First-principles data

With LAK, we obtain for monoclinic Mg$_2$AlGeP (P2$_1$/m, no. 11) (remark: doubtful: it includes the strain energy of another functional's geometry) a formation energy of -0.28 eV/atom.

Calculations on tetragonal IrAsO$_4$ (I4$_1$md, no. 109) with MS-B86bl yield a formation energy of -0.68 eV/atom.

With PET-OMat-S (machine-learned potential), we obtain for tetragonal Mg$_2$ZrRh$_4$In (P4/mmm, no. 123) a formation energy of -0.68 eV/atom.

With r2SCAN-L, we obtain for Ba3Ca (P4/mmm) (remark: doubtful: it includes the strain energy of another functional's geometry) a formation energy of 0.03 eV/atom.

With GGA-PBEsol, we obtain for rhombohedral K$_3$NbSeTe$_3$ (R3m, no. 160) a formation energy of -0.81 eV/atom.

With rev-vdW-DF2, we obtain for tetragonal Sr$_2$PtZnN (P4/mmm, no. 123) a formation energy of -0.53 eV/atom.

With HSE, we obtain for Ta2MoWC2 (P3m1) (remark: doubtful: it includes the strain energy of another functional's geometry) a formation energy of -0.41 eV/atom.

With AM05, we obtain for monoclinic AlLa$_2$ (C2/c, no. 15) (remark: doubtful: it includes the strain energy of another functional's geometry) a formation energy of -0.20 eV/atom.

Calculations on tetragonal Au$_2$CdSiTe$_4$ (I-42m, no. 121) with OFR2 yield a formation energy of -0.11 eV/atom.

With GAM, we obtain for CsRb3O4 (C2) (remark: doubtful: it includes the strain energy of another functional's geometry) a formation energy of -0.80 eV/atom.

With HSE, we obtain for tetragonal SrCaW$_2$O$_8$ (I-4, no. 82) (remark: doubtful: it includes the strain energy of another functional's geometry) a formation energy of -2.67 eV/atom.

With BEEF-vdW, we obtain for tetragonal LaPdZnGe$_2$ (I-4m2, no. 119) a formation energy of -0.68 eV/atom.

With LDA, we obtain for TaRh2 (P63/mmc) (remark: doubtful: it includes the strain energy of another functional's geometry) a formation energy of -0.49 eV/atom.

With GGA-PBEsol, we obtain for tetragonal NaSbTe$_2$ (P4mm, no. 99) a formation energy of -0.39 eV/atom.

With r²SCAN, we obtain for tetragonal NaAlS$_2$ (P-4m2, no. 115) a formation energy of -1.36 eV/atom.

Calculations on rhombohedral ZnGePAs (R3m, no. 160) with GGA-PBEsol yield a formation energy of -0.13 eV/atom.